rev-vdW-DF2//r²SCAN+rVV10 run on Br-adsorbed GaAs(110) (θ = 3.0 Br/nm², initially adsorbate-free surface), removal of one surface atom as GaBr3(g), 1.35 nm² cell (remark: not checked against measurements; a rebuilt layer, which a real surface needn't reach; an upper bound) finished: minimum removal energy over the sites sampled, any ligands coming from the surface = 3.89 eV
rev-vdW-DF2//r²SCAN+rVV10 run on bare Mo(100) following bromine adsorption, 15.2 × 10¹⁴ cm⁻² Br added, removal of one surface atom as MoBr2(g), 0.79 nm² cell (remark: not checked against measurements; a rebuilt layer, which a real surface needn't reach; an upper bound; r2SCAN+rVV10's magnetism here may be an artefact) finished: minimum removal energy over the sites sampled, any ligands coming from the surface = 4.34 eV
RPBE//r²SCAN+rVV10 run on bare Ag(111) following nitrogen adsorption, 6.9 × 10¹⁴ cm⁻² N added, removal of one surface atom as Ag(g), 0.86 nm² cell (remark: not checked against measurements; a rebuilt layer, which a real surface needn't reach; an upper bound) finished: minimum removal energy over the sites sampled, any ligands coming from the surface = 2.65 eV
RPBE//r²SCAN+rVV10 run on initially bare diamond(100), with symmetric dimers (2×1), after adsorbing 15.8 HF per nm², removal of one surface atom as CF(g), 1.01 nm² cell (remark: not checked against measurements; an upper bound; r2SCAN+rVV10's magnetism here may be an artefact) finished: minimum removal energy over the sites sampled, any ligands coming from the surface = 7.99 eV
rev-vdW-DF2//r²SCAN+rVV10 run on rearranged form of bare β-Si3N4(0001), after adsorbing 4.0 H per nm², removal of one surface atom as NH3(g), 1.50 nm² cell (remark: not checked against measurements; an upper bound) finished: minimum removal energy over the sites sampled, any ligands coming from the surface = 6.21 eV
RPBE//r²SCAN+rVV10 run on F-covered 4H-SiC(11-20) (bare starting surface, 3.7 F nm⁻²), removal of one surface atom as SiF(g), 1.07 nm² cell (remark: not checked against measurements; an upper bound) finished: minimum removal energy over the sites sampled, any ligands coming from the surface = 4.15 eV
RPBE//r²SCAN+rVV10 run on bare Rh(100) following chlorine adsorption, 13.9 × 10¹⁴ cm⁻² Cl added, removal of one surface atom as RhCl(g), 1.15 nm² cell (remark: not checked against measurements; a rebuilt layer, which a real surface needn't reach; an upper bound; r2SCAN+rVV10's magnetism here may be an artefact) finished: minimum removal energy over the sites sampled, any ligands coming from the surface = 3.31 eV
HSE06//r²SCAN+rVV10 run on initially uncovered monoclinic-phase WO3 (001) facet following adsorption of 2.8 HCl per square nanometre, removal of one surface atom as WO2Cl2(g), 1.08 nm² cell (remark: not checked against measurements; an upper bound) finished: minimum removal energy over the sites sampled, any ligands coming from the surface = 2.53 eV
rev-vdW-DF2//r²SCAN+rVV10 run on fluorinated rutile GeO2(110), with 5.6 terminal F and 5.6 bridging F per nm², after adsorbing 7.5 HF per nm², removal of one surface atom as GeF4(g), 1.07 nm² cell (remark: not checked against measurements; a rebuilt layer, which a real surface needn't reach; an upper bound; sensitive to the slab's thickness) finished: minimum removal energy over the sites sampled, any ligands coming from the surface = 0.46 eV
rev-vdW-DF2//r²SCAN+rVV10 run on bare Pd(100), removal of one surface atom as Pd(g), 1.21 nm² cell (remark: not checked against measurements; an upper bound; its electronic state is in doubt; r2SCAN+rVV10's magnetism here may be an artefact) finished: minimum removal energy over the sites sampled, any ligands coming from the surface = 4.66 eV
HSE06//r²SCAN+rVV10 run on clean Si0.5Ge0.5(100)-p(2×2) with asymmetric dimers after uptake of 3.3 H/nm², removal of one surface atom as SiH(g), 1.23 nm² cell (remark: not checked against measurements; an upper bound; one random arrangement of the alloy) finished: minimum removal energy over the sites sampled, any ligands coming from the surface = 6.22 eV
rev-vdW-DF2//r²SCAN+rVV10 run on Si(111)(2×2) + 5.2 Br/nm², adsorbed on the bare adatom–rest-atom surface, removal of one surface atom as SiBr(g), 1.53 nm² cell (remark: not checked against measurements; a rebuilt layer, which a real surface needn't reach; an upper bound) finished: minimum removal energy over the sites sampled, any ligands coming from the surface = 3.41 eV
rev-vdW-DF2//r²SCAN+rVV10 run on restructured fluorinated hexagonal La2O3(0001) bearing F, with 0.8 HF nm⁻² adsorbed, removal of one surface atom as LaF3(g), 1.20 nm² cell (remark: not checked against measurements; a rebuilt layer, which a real surface needn't reach; an upper bound) finished: minimum removal energy over the sites sampled, any ligands coming from the surface = 5.92 eV
r²SCAN+rVV10 run on TiO2-terminated tetragonal SrTiO3(001), initially clean, with 5.0 HF nm⁻² adsorbed, removal of one surface atom as H2O(g), 1.21 nm² cell (remark: not checked against measurements; a rebuilt layer, which a real surface needn't reach; an upper bound) finished: minimum removal energy over the sites sampled, any ligands coming from the surface = 1.42 eV
rev-vdW-DF2//r²SCAN+rVV10 run on monoclinic HfO2(001) surface, aminated to give 3.8 bridging NH2 and 3.8 bridging OH per nm², onto which 5.7 HF per nm² have been adsorbed, removal of one surface atom as HfF4(g), 1.05 nm² cell (remark: not checked against measurements; a rebuilt layer, which a real surface needn't reach; an upper bound; the starting surface has a lower form) finished: minimum removal energy over the sites sampled, any ligands coming from the surface = 5.42 eV
r²SCAN+rVV10 run on bare W(100) following fluorine adsorption, 15.0 × 10¹⁴ cm⁻² F added, removal of one surface atom as W(g), 0.80 nm² cell (remark: not checked against measurements; an upper bound; r2SCAN+rVV10's magnetism here may be an artefact) finished: minimum removal energy over the sites sampled, any ligands coming from the surface = 10.55 eV